Computed values

According to SevenNet-l3i5 (machine-learned potential), Mn2Fe2PdNi5 (Pmmm) (remark: doubtful: the cell and its end members may not have kept one structure) has an excess enthalpy over a mechanical mixture of Pmmm Fe4PdNi5 and Pmmm Mn4PdNi5 of 11.13 meV per atom.